Calculated properties

Li3AlF6 (Pna21), F vacancy, site 4a at 0.03 0.1 0.64 | r2SCAN with HSE06 band edges | unpaired electron count at charge +1: 0.00 | unpaired electron count at charge 0: 1 | unpaired electron count at charge -1: 0.00
orthorhombic AgBaTe3Y (#63), K-on-Ba substitution (K_Ba), in the growth that favours it most | r2SCAN+rVV10 with HSE06 band edges | E_form at the VBM (q = 0): 0.32 eV | E_form at the VBM (q = -1): 0.34 eV
triclinic BiO4Ta, neutral Ta vacancy (V_Ta), site 2i at 0.26 0.68 0.31, Ta-rich | DFT (r2SCAN) | formation energy of the unrelaxed defect: 20.23 eV | total moment difference (final − initial): 1 μB
C40 Si2Ti, (10-11) surface, outermost layer a half layer of Si, subsurface Si | DFT (r2SCAN) | surface energy γ: 1.6 J/m²
monoclinic Ni3O16P4Sn (#6) | r2SCAN+U | calculated band gap with SOC: 0.00 eV
orthorhombic AgCaF3 (#62), (0 1 0) surface, outermost layer a half layer of AgF, subsurface F | DFT (r2SCAN) | mean in-plane tensile surface stress: -0.4 N/m
DyB2C2 (P4/mbm), (001) surface, ending in half a plane of Dy over B2C2 | DFT (r2SCAN) | mean in-plane tensile surface stress: 1.5 N/m
tetragonal B2Ti3 (#127), (1 1 0) surface, outermost layer 2 Ti, subsurface Ti and, on the other side, outermost layer Ti, subsurface B | DFT (r2SCAN) | mean surface energy γ: 2.87 J/m² | mean tensile surface stress averaged over in-plane directions: 3.3 N/m
bulk Janus 3R-MoSSe, Se vacancy (V_Se) | r2SCAN+rVV10 with HSE06 band edges | ZPL position for hole capture by a center of charge -1: 0.74 eV | E_rel (h⁺ capture at q = -1): 0.09 eV | mean phonon energy ħω for hole capture at q = -1: 24 meV | lower limit of the Huang-Rhys parameter for hole capture at q = -1: 3.5 | classical nonradiative hole-trapping barrier (defect charge -1 before capture): 1.24 eV | PL peak position for radiative hole capture by the -1 charge state: 0.66 eV
monoclinic O7Sc2Ti2 (#12), (0 1 0) surface, outermost layer Sc, subsurface 2 O, from the bulk band edges | DFT (r2SCAN) | EA: 2.8 eV
orthorhombic Pr3Tl5 (#63), (1 1 1) surface, outermost layer Tl, subsurface Tl and Pr | DFT (r2SCAN) | surface energy γ: 0.8 J/m²
rutile F2Mg, Mg hopping between interstitial positions, ion charge: 2, path: the easiest | r2SCAN on a learned potential's paths | migration barrier: 0.45 eV
CaMgSe2 (R-3m), La on Ca's site | r2SCAN with HSE06 band edges (remark: further charges may be stable) | unpaired electron count at charge +1: 0.00 | unpaired electron count at charge 0: 1
orthorhombic AsV (#63), (1 1 1) surface, outermost layer a half layer of V, subsurface As | DFT (r2SCAN) | E_vac − EF: 4.8 eV
orthorhombic CdHg2S2Se (#36), (1 1 0) surface, outermost layer HgCdSeS, subsurface Hg2S2 | r2SCAN+rVV10 | outward relaxation of surface Cd atoms relative to the slab center: -0.52 Å | outward relaxation of surface Se atoms relative to the slab center: 0.23 Å | outward relaxation of surface S atoms relative to the slab center: 0.14 Å | outward relaxation of surface Hg atoms relative to the slab center: -0.52 Å
La2W2O9 (P-1), La on W's site, site 2i at 0.34 0.35 0.8 | DD-RSH-CAM | (2+/3+) CTL above the VBM: 1.23 eV | (2+/3+) CTL below the CBM: 4.36 eV | (+/2+) CTL above the VBM: 2.22 eV | (+/2+) CTL below the CBM: 3.37 eV | (0/+) CTL above the VBM: 2.68 eV | (0/+) CTL below the CBM: 2.91 eV
hexagonal La2O3, H interstitial (H_i) | DFT (r2SCAN) | (−/+) CTL above the VBM: 2.55 eV
triclinic Mo6S4Se4Sr (#1), (1 0 0) surface, outermost layer a half layer of Sr, subsurface S | DFT (r2SCAN) | E_vac − EF: 4.3 eV
orthorhombic ordered Ba0.75Sr0.25O (#65), H interstitial (H_i) | r2SCAN with HSE06 band edges | (−/+) CTL above the VBM: 2.68 eV | (−/+) CTL below the CBM: 0.72 eV
orthorhombic LiO3Ta (#62), Li interstitial (Li_i) | hybrid DFT (HSE06) | (0/+) CTL above the VBM: 4.24 eV | (0/+) CTL below the CBM: 0.00 eV
Ba3(BO3)P (P63/mmc), (10-10) surface, ending in 2 O over Ba2B | DFT (r2SCAN) | energy separation of unfilled surface states below the conduction-band bottom: 0.76 eV | mean in-plane tensile surface stress: 0.5 N/m
B0.75Al0.25N (#194), substitutionally disordered alloy | r2SCAN+rVV10 (remark: The cell didn't keep the structure that is given, since its atoms moved up to 1.1 Å from their sites, so its values are those of a distorted form) | volume: 9 Å3/atom
ZrCu (P21/m), (011) surface, ending in Cu over Zr | DFT (r2SCAN) | E_vac − EF: 4.5 eV
orthorhombic Ga2O3 (#60), O interstitial (O_i) | r2SCAN with HSE06 band edges | emission linewidth at 300 K for electron capture by the +1 charge state: 0.70 eV